First-principles data

HISS predicts that Ti2Zn (P63/mmc, #194) has a computed band gap of 0.00 eV.